First-principles data

Q: What does RPA@r2SCAN give for LiAgSO₄ [I-4, tetragonal]?
A: The energy of formation is -1.51 eV/atom.